Relaxed structures from a DFT study of these cases:
- a P vacancy with added F near the interface of Al2O3 on In-terminated InP(001)
- a P vacancy near the interface of Al2O3 on In-terminated InP(001)

They can include metastable forms and reference structures, such as a clean host or a free molecule. Learned potentials proposed many of the starting structures, and made any amorphous part.

A periodic cell (Al58FH2In56O98P47, charge -4), relaxed in r2SCAN:
262
Lattice="11.8136 0 0 0 11.8136 0 0.3338 0.4991 31.6408" pbc="T T T"
In 0.436 0.154 0.008
O 7.939 10.86 0.047
In 9.021 3.144 0.199
In 11.452 6.314 0.215
In 6.121 0.05 0.406
In 2.741 3.452 0.375
In 2.93 9.111 1.02
In 8.888 9.232 0.99
P 7.392 1.842 1.706
P 4.375 4.984 1.65
P 1.47 1.737 1.81
P 10.272 4.705 1.8
P 7.167 7.638 1.839
P 1.298 7.481 1.893
P 10.606 10.835 1.879
P 4.54 10.707 2.032
In 5.804 3.417 3.067
In 8.918 0.361 3.235
In 11.82 3.242 3.249
In 8.731 6.219 3.236
In 2.92 6.086 3.348
In 2.949 0.399 3.373
In 11.818 9.186 3.354
In 5.998 9.133 3.471
P 4.516 1.862 4.742
P 7.338 4.693 4.742
P 10.345 1.813 4.793
P 1.448 4.654 4.85
P 10.312 7.646 4.753
P 4.381 7.666 4.82
P 1.546 10.622 4.825
P 7.477 10.71 4.825
In 11.836 0.3 6.242
In 5.954 0.357 6.247
In 8.855 3.276 6.242
In 5.913 6.193 6.242
In 11.801 6.195 6.249
In 3.007 3.23 6.283
In 2.99 9.153 6.324
In 8.903 9.155 6.262
P 10.351 4.717 7.748
P 1.5 7.639 7.743
P 7.423 7.66 7.734
P 4.5 10.65 7.74
P 10.4 10.606 7.748
P 1.531 1.734 7.752
P 7.438 1.784 7.764
P 4.49 4.704 7.765
In 3.001 0.251 9.248
In 8.928 0.287 9.211
In 11.873 3.245 9.205
In 2.996 6.172 9.219
In 8.91 6.201 9.239
In 5.95 9.142 9.213
In 11.856 9.106 9.231
In 6 3.265 9.258
P 10.427 1.745 10.685
P 4.503 1.759 10.673
P 1.525 4.715 10.704
P 4.503 7.624 10.69
P 10.439 7.604 10.746
P 1.537 10.539 10.705
P 7.472 10.588 10.676
P 7.499 4.717 10.752
In 6.014 0.297 12.123
In 11.908 0.256 12.165
In 3.028 3.228 12.159
In 9.075 3.289 12.219
In 5.982 6.174 12.219
In 2.948 8.985 12.197
In 8.935 9.094 12.164
In 11.917 6.144 12.311
P 4.5 10.547 13.469
P 1.52 1.779 13.589
P 7.518 1.802 13.565
P 4.457 4.734 13.646
P 10.373 10.596 13.633
P 7.545 7.593 13.695
P 10.605 4.572 13.854
P 1.625 7.518 13.853
In 3.089 0.285 14.889
In 5.988 3.249 15.013
In 6.002 9.189 14.976
In 8.922 0.327 15.092
In 11.843 9.09 15.095
In 9.059 6.071 15.212
In 0.347 3.147 15.626
In 2.977 5.795 15.594
P 4.595 1.653 16.41
P 4.672 7.623 16.446
P 1.488 10.759 16.39
P 7.181 10.883 16.456
P 7.476 4.603 16.639
P 10.39 1.568 16.728
P 10.43 7.658 16.735
F 11.442 4.819 17.19
In 2.766 3.171 17.341
In 2.969 9.053 17.456
In 8.733 9.275 17.516
In 6.361 6.476 17.938
In 0.364 0.429 18.201
In 8.91 3.032 18.151
In 5.974 0.566 18.336
O 1.444 7.884 18.385
In 11.878 6.327 18.546
O 7.361 8.115 18.634
O 1.506 2.062 18.754
O 7.759 1.443 19.106
O 4.239 3.311 19.055
O 2.634 10.115 19.317
H 9.521 4.094 19.376
O 8.579 10.279 19.402
O 3.395 6.04 19.637
O 4.306 0.626 19.722
Al 1.281 8.989 19.737
O 0.696 4.665 19.854
Al 4.548 4.797 19.89
O 6.056 5.777 19.929
Al 7.101 9.292 19.94
O 5.548 10.099 19.901
O 11.376 9.315 20.002
O 11.548 11.759 20.144
Al 1.079 2.968 20.167
Al 10.076 10.67 20.328
Al 3.965 10.787 20.306
Al 4.268 2.225 20.636
O 11.588 6.921 20.666
Al 7.919 1.403 20.903
O 11.374 2.486 20.946
O 6.185 2.158 21.055
Al 3.064 6.799 21.118
O 2.181 8.287 21.111
O 2.516 2.922 21.214
O 9.499 0.457 21.325
Al 0.418 5.482 21.38
O 7.143 8.187 21.389
O 4.692 4.004 21.505
Al 6.152 6.681 21.491
Al 10.905 8.357 21.526
O 9.522 9.579 21.645
O 8.476 3.042 21.669
Al 11.338 0.82 21.8
O 3.145 10.607 21.991
Al 10.209 3.247 22.08
Al 6.618 3.651 22.057
O 2.08 5.637 22.112
O 4.505 6.906 22.136
O 7.251 11.925 22.073
O 4.206 1.165 22.268
O 10.894 4.866 22.383
O 1.207 0.868 22.532
Al 3.031 4.052 22.548
O 6.858 5.406 22.514
Al 2.111 9.228 22.632
Al 5.887 1.049 22.713
O 9.818 7.391 22.655
Al 8.41 8.547 22.688
O 0.29 9.05 22.693
Al 8.896 11.471 22.97
Al 2.825 12.113 22.954
O 10.787 11.455 23.245
O 10.942 2.238 23.362
O 6.419 2.64 23.504
Al 10.217 6.002 23.633
O 1.572 3.697 23.742
O 4.115 4.71 23.832
O 2.834 8.065 23.791
Al 1.021 2.004 23.933
Al 3.779 6.528 23.95
O 8.46 9.956 23.87
O 7.555 7.658 24.024
Al 11.725 10.21 24.004
O 8.739 1.096 24.087
Al 7.19 5.962 24.203
O 1.74 10.298 24.255
O 8.889 5.132 24.357
O 6.061 0.386 24.502
O 2.763 1.21 24.502
O 11.695 6.314 24.583
Al 7.229 1.7 24.734
Al 1.155 5.054 24.872
O 5.253 6.778 24.879
Al 10.253 1.544 25.002
Al 2.362 8.942 25.262
Al 8.119 8.899 25.296
O 12.037 1.343 25.358
Al 4.992 4.551 25.372
O 6.746 4.701 25.36
O 2.6 5.891 25.394
O 10.953 9.506 25.416
O 6.296 9.507 25.564
O 9.424 7.515 25.722
Al 8.496 4.049 25.787
O 10.188 3.239 25.866
Al 11.341 7.717 25.874
Al 3.65 1.369 26.033
Al 5.998 11.193 25.973
O 4.587 2.929 26.09
Al 5.361 8.105 26.082
O 7.765 2.434 26.191
O 1.012 4.221 26.436
O 1.215 8.26 26.38
O 3.691 8.717 26.37
O 9.695 12.17 26.367
O 4.5 11.758 26.679
O 8.545 9.643 26.896
Al 10.226 10.447 26.903
Al 0.71 0.921 26.972
O 4.515 5.271 27.032
Al 11.357 3.541 27.199
Al 2.607 5.035 27.163
O 11.093 6.499 27.203
Al 9.327 6.58 27.216
O 6.572 7.389 27.211
O 12.03 11.116 27.229
O 2.353 1.404 27.274
O 8.715 4.949 27.308
O 6.875 12.014 27.314
Al 8.415 1.124 27.456
Al 2.569 8.038 27.768
Al 4.845 3.572 27.866
O 11.489 1.945 27.975
O 1.896 6.371 28.12
O 3.093 3.733 28.344
Al 5.618 6.239 28.28
Al 7.611 8.764 28.256
O 10.774 9.382 28.434
O 6.29 4.484 28.543
O 4.145 7.48 28.513
Al 5.355 12.073 28.5
O 4.871 1.991 28.583
O 8.832 2.491 28.588
Al 12.055 6.085 28.595
O 8.835 7.407 28.629
O 6.035 9.609 28.611
Al 8.059 4.072 28.752
O 11.667 4.37 28.785
Al 0.346 10.367 28.803
Al 3.042 1.881 28.918
O 1.945 9.484 28.857
O 9.179 11.946 28.898
Al 10.468 1.306 29.333
O 3.663 11.875 29.293
Al 5.154 8.457 29.595
Al 9.966 8.35 29.695
O 11.437 7.081 29.832
O 8.408 9.446 29.762
O 6.139 7.005 29.881
O 11.677 11.742 29.859
Al 2.991 10.45 29.967
Al 8.028 11.126 29.959
O 6.444 11.979 29.971
O 1.714 2.116 30.097
Al 0.548 3.458 30.179
O 8.595 4.701 30.265
O 10.891 2.457 30.72
O 4.127 9.307 30.712
H 4.19 3.125 30.928
O 1.224 4.739 31.184
O 2.072 10.839 31.405
O 10.326 8.455 31.45
In 7.084 5.993 31.567

A periodic cell (Al58FH2In56O98P47, charge -3, net moment 1 μB), relaxed in r2SCAN:
262
Lattice="11.8136 0 0 0 11.8136 0 0.3338 0.4991 31.6408" pbc="T T T"
In 0.451 0.152 0.022
O 7.924 10.859 0.057
In 9.03 3.103 0.206
In 11.485 6.315 0.191
In 2.752 3.376 0.301
In 6.108 0.053 0.409
In 2.928 9.119 1.01
In 8.918 9.244 0.951
P 4.459 4.856 1.592
P 7.414 1.809 1.714
P 1.505 1.719 1.807
P 10.298 4.689 1.762
P 7.254 7.576 1.802
P 1.339 7.449 1.869
P 10.635 10.814 1.876
P 4.556 10.682 2.028
In 5.857 3.343 3.121
In 8.956 0.336 3.241
In 11.843 3.221 3.231
In 3.017 6.083 3.281
In 8.797 6.17 3.256
In 0.035 9.15 3.344
In 2.97 0.37 3.382
In 6 9.072 3.424
P 7.376 4.666 4.745
P 10.353 7.613 4.744
P 4.541 1.815 4.751
P 10.38 1.794 4.782
P 1.528 4.636 4.771
P 4.424 7.624 4.803
P 1.567 10.588 4.812
P 7.506 10.64 4.767
In 5.996 0.291 6.229
In 11.863 0.271 6.24
In 11.869 6.153 6.216
In 3.031 3.206 6.275
In 8.892 3.243 6.25
In 5.951 6.158 6.255
In 3.017 9.119 6.31
In 8.933 9.12 6.254
P 1.558 1.709 7.735
P 7.466 1.737 7.739
P 10.404 4.691 7.719
P 1.535 7.604 7.722
P 7.454 7.634 7.725
P 4.53 10.607 7.72
P 10.423 10.577 7.73
P 4.513 4.674 7.753
In 3.03 0.219 9.234
In 8.954 0.254 9.211
In 6.025 3.222 9.242
In 11.901 3.214 9.205
In 3.023 6.142 9.221
In 8.952 6.169 9.223
In 5.975 9.108 9.217
In 11.883 9.073 9.216
P 4.525 1.727 10.656
P 10.45 1.717 10.675
P 1.548 4.688 10.696
P 7.528 4.683 10.719
P 4.525 7.593 10.685
P 10.465 7.578 10.731
P 1.562 10.509 10.683
P 7.492 10.561 10.668
In 6.031 0.269 12.122
In 11.934 0.225 12.157
In 3.047 3.194 12.153
In 9.091 3.26 12.212
In 6.009 6.133 12.205
In 2.966 8.958 12.194
In 8.954 9.063 12.158
In 11.936 6.118 12.309
P 4.511 10.525 13.463
P 1.536 1.752 13.581
P 7.53 1.779 13.557
P 4.481 4.698 13.632
P 10.392 10.569 13.618
P 7.558 7.563 13.681
P 10.616 4.548 13.843
P 1.64 7.493 13.849
In 3.103 0.265 14.892
In 5.995 3.21 15.025
In 6.013 9.161 14.968
In 8.937 0.3 15.079
In 11.855 9.067 15.095
In 9.067 6.044 15.207
In 0.358 3.133 15.623
In 3.001 5.761 15.581
P 4.606 1.615 16.429
P 4.676 7.603 16.442
P 1.492 10.745 16.389
P 7.189 10.863 16.439
P 7.479 4.586 16.637
P 10.391 1.554 16.716
P 10.43 7.638 16.728
F 11.484 4.815 17.174
In 2.783 3.154 17.344
In 2.971 9.035 17.453
In 8.737 9.261 17.509
In 6.37 6.465 17.938
In 8.897 3 18.145
In 0.364 0.427 18.194
In 5.973 0.496 18.368
O 1.438 7.882 18.385
In 11.871 6.325 18.545
O 7.355 8.115 18.635
O 1.493 2.069 18.752
O 7.742 1.427 19.118
O 4.229 3.324 19.059
O 2.64 10.109 19.313
H 9.528 4.054 19.367
O 8.578 10.283 19.389
O 3.385 6.053 19.639
O 4.28 0.644 19.733
Al 1.274 8.994 19.731
O 0.68 4.672 19.86
Al 4.537 4.81 19.891
O 6.049 5.786 19.934
Al 7.102 9.304 19.928
O 5.566 10.163 19.861
O 11.371 9.324 20
O 11.536 11.769 20.141
Al 1.067 2.975 20.167
Al 10.067 10.676 20.323
Al 3.953 10.805 20.303
Al 4.256 2.239 20.639
O 11.572 6.929 20.667
Al 7.905 1.417 20.911
O 11.367 2.493 20.96
O 6.173 2.174 21.068
Al 3.048 6.809 21.118
O 2.167 8.298 21.113
O 2.504 2.934 21.217
O 9.486 0.469 21.329
Al 0.402 5.491 21.383
O 7.119 8.212 21.389
O 4.679 4.022 21.509
Al 6.14 6.696 21.492
Al 10.893 8.365 21.523
O 9.511 9.585 21.637
O 8.463 3.057 21.677
Al 11.328 0.824 21.791
O 3.135 10.622 21.99
Al 10.197 3.256 22.085
Al 6.606 3.671 22.061
O 2.065 5.65 22.116
O 4.491 6.921 22.137
O 7.239 11.949 22.094
O 4.194 1.186 22.285
O 10.876 4.878 22.389
O 1.19 0.882 22.539
Al 3.017 4.065 22.547
O 6.848 5.427 22.524
Al 2.097 9.242 22.629
Al 5.874 1.077 22.726
O 9.799 7.404 22.66
Al 8.395 8.568 22.686
O 0.275 9.062 22.694
Al 8.883 11.502 22.979
Al 2.81 12.128 22.957
O 10.774 11.476 23.247
O 10.924 2.269 23.386
O 6.406 2.671 23.518
Al 10.197 6.012 23.631
O 1.559 3.712 23.748
O 4.1 4.729 23.834
O 2.822 8.083 23.792
Al 0.996 2.022 23.933
Al 3.767 6.546 23.942
O 8.453 9.979 23.87
O 7.54 7.685 24.031
Al 11.711 10.227 23.997
O 8.728 1.119 24.108
Al 7.174 5.988 24.213
O 1.725 10.314 24.255
O 8.873 5.165 24.395
O 6.049 0.419 24.523
O 2.742 1.217 24.512
O 11.672 6.335 24.586
Al 7.219 1.732 24.746
Al 1.134 5.074 24.866
O 5.24 6.801 24.877
Al 10.234 1.582 25.02
Al 8.111 8.929 25.295
Al 2.347 8.957 25.259
O 12.018 1.386 25.375
Al 4.975 4.565 25.368
O 6.727 4.733 25.383
O 2.578 5.909 25.391
O 10.938 9.531 25.417
O 6.29 9.536 25.579
O 9.4 7.55 25.742
Al 8.466 4.084 25.83
O 10.155 3.271 25.903
Al 11.32 7.738 25.87
Al 3.636 1.381 26.033
Al 5.997 11.223 25.988
O 4.563 2.949 26.095
Al 5.351 8.129 26.07
O 7.741 2.464 26.213
O 0.989 4.248 26.441
O 1.198 8.28 26.383
O 3.678 8.732 26.372
O 9.681 12.214 26.4
O 4.497 11.783 26.699
O 8.536 9.677 26.901
Al 10.216 10.479 26.893
Al 0.699 0.947 26.976
O 4.484 5.294 27.025
Al 2.585 5.055 27.147
Al 11.342 3.562 27.208
O 11.068 6.511 27.197
Al 9.303 6.603 27.224
O 6.543 7.415 27.231
O 12.016 11.144 27.233
O 2.342 1.419 27.282
O 6.87 12.041 27.341
O 8.669 4.981 27.37
Al 8.395 1.183 27.488
Al 2.555 8.056 27.759
Al 4.809 3.598 27.863
O 11.48 1.968 27.998
O 1.887 6.39 28.116
O 3.062 3.756 28.348
Al 5.57 6.265 28.272
Al 7.614 8.798 28.255
O 10.771 9.399 28.428
O 4.129 7.502 28.526
Al 5.346 12.11 28.504
O 4.858 2.023 28.588
O 8.759 2.557 28.648
O 6.225 4.528 28.569
Al 12.045 6.101 28.573
O 8.819 7.425 28.647
O 6.047 9.632 28.634
Al 7.975 4.124 28.817
O 11.64 4.393 28.797
Al 0.344 10.379 28.795
Al 3.033 1.896 28.919
O 1.941 9.503 28.855
O 9.167 11.999 28.929
O 3.656 11.902 29.305
Al 10.493 1.296 29.356
Al 5.141 8.489 29.589
Al 9.972 8.368 29.687
O 11.426 7.078 29.821
O 8.42 9.474 29.768
O 6.098 7.019 29.912
O 11.685 11.748 29.872
Al 2.986 10.47 29.962
Al 8.015 11.15 29.961
O 6.431 12.003 29.982
O 1.708 2.129 30.109
Al 0.547 3.474 30.168
O 8.323 4.718 30.439
O 10.883 2.479 30.722
O 4.125 9.331 30.71
H 4.224 3.058 30.881
O 1.249 4.736 31.179
O 10.359 8.465 31.436
O 2.072 10.841 31.408
In 6.95 6.106 31.604

A periodic cell (Al58FH2In56O98P47, charge -2), relaxed in r2SCAN:
262
Lattice="11.8136 0 0 0 11.8136 0 0.3338 0.4991 31.6408" pbc="T T T"
In 0.362 0.135 0.038
O 7.519 10.618 0.02
In 6.42 5.61 0.05
In 8.974 3.045 0.249
In 2.69 3.213 0.244
In 11.574 6.191 0.189
In 5.931 0.082 0.349
In 8.792 9.127 0.661
In 2.853 9.134 0.962
P 4.445 4.677 1.542
P 7.345 1.725 1.687
P 10.268 4.631 1.748
P 7.252 7.423 1.738
P 10.478 10.697 1.732
P 1.432 1.654 1.817
P 1.35 7.404 1.834
P 4.471 10.662 2.02
In 8.887 0.227 3.177
In 11.75 3.141 3.227
In 5.827 3.214 3.155
In 3.023 6.044 3.221
In 11.736 9.087 3.238
In 8.779 6.071 3.26
In 5.903 8.965 3.307
In 2.872 0.286 3.397
P 4.446 1.736 4.74
P 10.276 1.702 4.739
P 1.483 4.587 4.675
P 7.308 4.602 4.729
P 10.29 7.56 4.696
P 7.417 10.521 4.663
P 4.372 7.561 4.763
P 1.43 10.505 4.76
In 5.91 0.172 6.167
In 11.756 0.198 6.213
In 2.919 3.148 6.233
In 8.8 3.153 6.23
In 5.874 6.09 6.239
In 11.807 6.086 6.156
In 8.841 9.048 6.203
In 2.9 9.047 6.251
P 1.447 1.653 7.687
P 7.34 1.653 7.682
P 4.375 4.63 7.694
P 10.316 4.636 7.656
P 1.425 7.548 7.683
P 7.358 7.585 7.683
P 4.413 10.533 7.659
P 10.302 10.516 7.683
In 2.924 0.162 9.185
In 8.825 0.182 9.168
In 5.845 3.135 9.16
In 11.785 3.156 9.168
In 2.9 6.087 9.197
In 8.863 6.12 9.176
In 5.853 9.043 9.176
In 11.754 9.017 9.179
P 4.38 1.669 10.637
P 10.31 1.665 10.612
P 7.312 4.661 10.581
P 4.372 7.567 10.645
P 1.444 10.463 10.629
P 7.344 10.516 10.621
P 1.417 4.635 10.668
P 10.336 7.544 10.699
In 8.793 3.184 12.031
In 5.89 0.203 12.11
In 2.889 3.146 12.144
In 8.804 9.035 12.124
In 11.77 11.946 12.093
In 5.856 6.11 12.153
In 2.825 8.93 12.193
In 11.855 6.113 12.287
P 1.404 1.634 13.541
P 7.415 1.686 13.524
P 4.355 10.508 13.468
P 4.426 4.569 13.586
P 10.195 4.64 13.555
P 7.331 7.586 13.624
P 10.252 10.531 13.572
P 1.561 7.448 13.84
F 1.234 4.518 14.93
In 11.544 2.999 14.961
In 5.916 3.091 15.036
In 11.655 8.951 15.027
In 5.839 9.159 15.015
In 2.934 11.98 14.974
In 8.919 0.33 15.104
In 8.823 6.113 15.148
In 3.082 5.542 15.566
P 1.317 10.611 16.37
P 7.177 10.822 16.437
P 4.515 1.487 16.451
P 4.514 7.557 16.52
P 7.361 4.554 16.619
P 10.495 1.524 16.713
P 10.34 7.515 16.657
In 8.742 9.201 17.5
In 3.116 3.297 17.552
In 2.759 8.951 17.586
In 0.438 5.511 17.846
In 8.9 2.967 18.047
In 6.312 6.468 17.954
O 1.327 7.611 18.345
In 6.016 0.439 18.383
O 7.296 8.127 18.633
In 1.147 11.853 18.593
O 1.651 2.077 18.754
O 7.772 1.419 19.112
O 4.507 3.317 19.16
O 2.708 10.398 19.17
H 9.562 4.018 19.262
O 8.603 10.255 19.403
O 3.558 6.031 19.651
O 4.375 0.703 19.784
Al 0.799 8.213 19.851
Al 7.125 9.318 19.933
O 5.61 10.204 19.867
O 0.802 4.629 19.952
Al 4.719 4.816 19.987
O 6.204 5.801 19.996
O 11.173 9.209 20.011
Al 1.186 2.943 20.215
O 11.677 11.659 20.236
Al 10.086 10.687 20.324
Al 4.004 10.859 20.291
Al 4.397 2.247 20.731
Al 7.99 1.431 20.907
O 11.469 2.461 20.982
O 11.782 7.071 20.953
O 2.256 8.333 20.954
O 6.276 2.18 21.136
Al 3.173 6.846 21.09
O 9.577 0.501 21.291
O 2.646 2.94 21.253
Al 0.521 5.51 21.402
O 7.178 8.272 21.432
Al 6.25 6.731 21.53
O 4.813 4.043 21.595
O 8.557 3.084 21.676
Al 10.837 8.455 21.678
Al 11.413 0.802 21.79
O 9.505 9.746 21.79
O 3.179 10.666 21.951
Al 10.295 3.27 22.073
Al 6.733 3.693 22.104
O 2.204 5.7 22.122
O 4.592 6.994 22.142
O 7.341 11.96 22.116
O 4.292 1.17 22.358
O 10.933 4.921 22.357
Al 2.138 9.284 22.487
O 1.256 0.925 22.565
Al 3.117 4.108 22.578
O 6.969 5.468 22.567
O 9.761 7.463 22.724
O 0.331 9.176 22.691
Al 5.982 1.097 22.759
Al 8.367 8.657 22.782
Al 8.968 11.488 22.979
Al 2.864 12.139 23.012
O 10.841 11.556 23.284
O 10.988 2.363 23.437
O 6.523 2.711 23.562
Al 10.272 6.033 23.606
O 1.612 3.784 23.749
O 2.839 8.154 23.715
O 4.166 4.825 23.85
Al 1.039 2.089 23.942
Al 3.796 6.625 23.906
O 8.464 10.036 23.985
Al 11.817 10.336 24.017
O 8.81 1.131 24.134
O 7.527 7.742 24.123
Al 7.338 6.011 24.232
O 1.826 10.444 24.223
O 6.131 0.46 24.543
O 2.779 1.332 24.524
O 8.979 5.209 24.453
O 11.724 6.405 24.566
Al 7.317 1.756 24.775
Al 1.176 5.134 24.867
Al 10.286 1.64 25.044
O 5.196 6.853 24.972
Al 2.404 9.047 25.184
O 12.063 1.458 25.406
Al 5.025 4.796 25.398
O 6.797 4.846 25.444
O 2.615 5.975 25.394
Al 8.134 8.983 25.393
O 11.003 9.608 25.407
O 6.323 9.615 25.702
O 9.446 7.619 25.802
Al 8.507 4.126 25.898
Al 11.379 7.815 25.861
Al 3.644 1.565 26.039
O 10.184 3.319 25.953
Al 5.996 11.315 26.007
O 4.549 3.153 26.119
Al 5.38 8.193 26.133
O 7.77 2.508 26.259
O 1.265 8.367 26.328
O 3.719 8.876 26.319
O 9.714 0.467 26.479
O 1.018 4.341 26.464
O 4.51 11.957 26.704
Al 10.29 10.536 26.895
Al 0.719 1.042 27.015
O 8.626 9.721 26.99
Al 2.631 5.171 27.128
O 4.522 5.463 27.094
Al 11.378 3.627 27.232
Al 9.408 6.618 27.246
O 11.168 6.561 27.179
O 12.066 11.225 27.237
O 2.348 1.579 27.295
O 6.638 7.543 27.325
O 8.72 5.022 27.448
O 6.858 12.102 27.374
Al 8.387 1.231 27.556
Al 2.623 8.209 27.714
Al 4.811 3.767 27.874
O 11.479 2.038 28.055
O 2.008 6.527 28.105
Al 5.617 6.388 28.312
O 3.066 3.912 28.389
Al 7.853 8.777 28.354
O 10.906 9.388 28.399
Al 5.318 0.529 28.472
Al 0.359 6.163 28.537
O 4.274 7.775 28.461
O 4.842 2.205 28.591
O 6.243 4.651 28.608
O 8.744 2.637 28.738
O 8.974 7.394 28.72
O 11.664 4.481 28.812
O 2.018 9.619 28.817
Al 0.405 10.447 28.786
Al 3.023 2.05 28.927
Al 7.962 4.211 28.909
O 6.461 9.732 29.01
O 9.043 12.038 29.019
O 3.648 12.048 29.288
Al 10.418 1.314 29.37
Al 10.193 8.341 29.715
Al 5.264 8.623 29.659
O 11.646 7.143 29.815
O 8.74 9.487 29.878
Al 3.026 10.594 29.937
Al 7.77 11.022 29.87
O 11.652 11.791 29.856
O 6.347 12.19 29.937
O 6.059 7.062 29.999
O 1.703 2.218 30.132
Al 0.489 3.505 30.171
O 8.119 4.766 30.627
O 10.838 2.508 30.734
O 4.182 9.48 30.696
H 4.242 2.881 30.921
O 1.228 4.732 31.213
O 2.041 10.881 31.356
O 10.437 8.277 31.501
